Simulation summary

## amorphous gallium-zinc oxide (5:1 Ga:Zn), Ga atom (bonded to 4 O; to 5 O without the defect; 3.30 Å from the defect) at an O vacancy holding one H (charge -1; as H on metal; the missing O was bonded to 2 Ga and 2 Zn; nearest metals Zn at 1.6 Å, Ga at 1.8 Å, Ga at 2.1 Å, Zn at 2.2 Å and Ga at 3.2 Å)
LAK on r2SCAN geometries results
remark: such values missed their lab check; a learned potential made the glass; metals trap two of the electrons
NQCC C_Q for Ga-71: -21.4 MHz

## amorphous gallium-zinc oxide (2:1 Ga:Zn), Ga atom (bonded to 4 O; 3.74 Å from the defect) at an O vacancy with one H 3.0 Å away (charge -1; as H on metal; the missing O was bonded to 2 Ga and 2 Zn; the metals nearest to the vacant site are Ga at 1.1 Å, Ga at 1.7 Å, Zn at 2.5 Å, Ga at 3.2 Å and Zn at 3.4 Å)
HSE06 on r2SCAN geometries results
remark: such values missed their lab check; a learned potential made the glass; metals trap two of the electrons; includes a lasting rearrangement of the glass
NQCC C_Q for Ga-71: -19.6 MHz

## amorphous indium-gallium oxide (1:5 In:Ga), Ga atom (bonded to 4 O; 2.69 Å from the defect) at interstitial H (charge -1; as H on metal; nearest metals In at 1.8 Å, Ga at 2.5 Å, Ga at 2.7 Å, Ga at 2.9 Å and Ga at 3.0 Å)
HSE06 on r2SCAN geometries results
remark: such values missed their lab check; a learned potential made the glass; usually not the lowest form at this charge
NQCC C_Q for Ga-71: -10.5 MHz

## amorphous indium-gallium oxide (1:2 In:Ga), Ga atom (bonded to 5 O; 2.74 Å from the defect) at interstitial H (charge -1; as a hydroxyl; nearest metals Ga at 2.4 Å, Ga at 2.5 Å, Ga at 2.7 Å, Ga at 2.8 Å and In at 3.2 Å)
r2SCAN meta-GGA results
remark: such values missed their lab check; a learned potential made the glass; it may ionize in a larger cell; metals trap two of the electrons, and in HSE06 such forms are almost never as stable as charge +1
NQCC C_Q for Ga-71: 20.8 MHz
EFG tensor asymmetry: 0.18

## amorphous gallium-zinc oxide (1:1 Ga:Zn), Ga atom (bonded to 4 O; 3.55 Å from the defect) at an O vacancy (charge +2; the missing O was bonded to 2 Ga and 1 Zn; nearest metals Zn at 2.0 Å, Ga at 2.2 Å, Ga at 2.9 Å, Zn at 3.3 Å and Ga at 3.5 Å)
r2SCAN meta-GGA results
remark: such values missed their lab check; a learned potential made the glass
NQCC C_Q for Ga-71: -17.6 MHz
EFG tensor asymmetry: 0.67

## amorphous Ga2O3, Ga atom (bonded to 5 O at 1.84 to 2.04 Å), defect-free, quenched sample 8
LAK on r2SCAN geometries results
remark: such values missed their lab check; a learned potential made the glass
NQCC C_Q for Ga-71: 23.1 MHz

## amorphous In-Ga-Zn oxide (In:Ga:Zn = 1:4:1), Ga atom (bonded to 6 O; 4.00 Å from the defect) at an O vacancy (charge +2; the missing O was bonded to 3 Ga; nearest metals Ga at 2.4 Å, Ga at 2.7 Å, Ga at 2.9 Å, Ga at 3.3 Å and Ga at 3.5 Å)
r2SCAN meta-GGA results
remark: such values missed their lab check; a learned potential made the glass
NQCC C_Q for Ga-71: -21.8 MHz
EFG tensor asymmetry: 0.16

## amorphous InGaZnO_x (In/Ga/Zn molar ratio 1/3/2), Ga atom (bonded to 4 O at 1.81 to 1.88 Å) (the highest in coupling of 3 such), defect-free, quenched sample 6
r2SCAN with semicore states results
remark: such values missed their lab check; a learned potential made the glass
NQCC C_Q for Ga-71: 21.1 MHz

## amorphous gallium-zinc oxide (1:2 Ga:Zn), Ga atom (bonded to 4 O at 1.81 to 1.91 Å), defect-free, quenched sample 3
LAK on r2SCAN geometries results
remark: such values missed their lab check; a learned potential made the glass
NQCC C_Q for Ga-71: -21.6 MHz

## amorphous InGaZnO_x (In/Ga/Zn molar ratio 2/3/1), Ga atom (bonded to 4 O; 1.68 Å from the defect) at an O vacancy (charge +2; the missing O was bonded to 2 Ga and 1 Zn; nearest metals Ga at 1.7 Å, Ga at 2.3 Å, Zn at 2.5 Å, Ga at 3.4 Å and Zn at 3.7 Å)
HSE06 on r2SCAN geometries results
remark: such values missed their lab check; a learned potential made the glass; includes a lasting rearrangement of the glass
NQCC C_Q for Ga-71: 15.3 MHz

## amorphous InGaZnO_x (In/Ga/Zn molar ratio 1/2/1), Ga atom (bonded to 5 O; 3.99 Å from the defect) at an O vacancy holding one H (charge +1; as H on metal; the missing O was bonded to 2 In and 1 Ga; nearest metals Ga at 1.9 Å, In at 2.3 Å, In at 2.3 Å, Zn at 3.0 Å and In at 3.7 Å)
r2SCAN meta-GGA results
remark: such values missed their lab check; a learned potential made the glass
NQCC C_Q for Ga-71: -18.4 MHz
EFG tensor asymmetry: 0.30

## amorphous indium-gallium oxide (1:1 In:Ga), Ga atom (bonded to 4 O; to 5 O without the defect; 2.28 Å from the defect) at interstitial H (charge -1; as a hydroxyl; nearest metals Ga at 2.3 Å, Ga at 2.6 Å, In at 2.6 Å, Ga at 2.6 Å and In at 2.7 Å)
r2SCAN meta-GGA results
remark: such values missed their lab check; a learned potential made the glass; metals trap two of the electrons, and in HSE06 such forms are almost never as stable as charge +1; includes a lasting rearrangement of the glass
NQCC C_Q for Ga-71: 26.9 MHz
EFG tensor asymmetry: 0.41

## amorphous InGaZnO_x (In/Ga/Zn molar ratio 3/1/2), Ga atom (bonded to 4 O; 3.92 Å from the defect) at an O vacancy (charge 0; the missing O was bonded to 3 In; nearest metals In at 1.9 Å, In at 1.9 Å, In at 2.3 Å, Zn at 3.5 Å and Zn at 3.5 Å)
r2SCAN meta-GGA results
remark: such values missed their lab check; a learned potential made the glass
NQCC C_Q for Ga-71: 9.6 MHz
EFG tensor asymmetry: 0.85

## amorphous InGaZnO_x (In/Ga/Zn molar ratio 5/1/6), Ga atom (bonded to 4 O at 1.80 to 1.88 Å), defect-free, quenched sample 5
LAK on r2SCAN geometries results
remark: such values missed their lab check; a learned potential made the glass
NQCC C_Q for Ga-71: 14.0 MHz

## amorphous In-Ga-Zn oxide (In:Ga:Zn = 1:3:6), Ga atom (bonded to 4 O; 3.81 Å from the defect) at an O vacancy (charge +2; the missing O was bonded to 1 Ga and 3 Zn; nearest metals Zn at 2.0 Å, Zn at 2.0 Å, Ga at 2.2 Å, Zn at 2.8 Å and Ga at 3.0 Å)
LAK on r2SCAN geometries results
remark: such values missed their lab check; a learned potential made the glass; includes a lasting rearrangement of the glass
NQCC C_Q for Ga-71: 19.3 MHz

## amorphous InGaZnO_x (In/Ga/Zn molar ratio 3/2/1), Ga atom (bonded to 4 O; 2.92 Å from the defect) at interstitial H (charge -1; as H on metal; nearest metals Ga at 1.6 Å, Ga at 2.9 Å, In at 3.0 Å, Zn at 3.5 Å and Ga at 3.5 Å)
r2SCAN meta-GGA results
remark: such values missed their lab check; a learned potential made the glass; usually not the lowest form at this charge; the sign means little, as η is near 1
NQCC C_Q for Ga-71: 15.8 MHz
EFG tensor asymmetry: 0.93

## amorphous In-Ga-Zn oxide (In:Ga:Zn = 1:1:2), Ga atom (bonded to 4 O; 3.35 Å from the defect) at an O vacancy (charge 0; the missing O was bonded to 2 In and 1 Ga; nearest metals Ga at 1.5 Å, In at 1.7 Å, In at 2.2 Å, Ga at 3.3 Å and Ga at 3.5 Å)
r2SCAN meta-GGA results
remark: such values missed their lab check; a learned potential made the glass
NQCC C_Q for Ga-71: 24.0 MHz
EFG tensor asymmetry: 0.23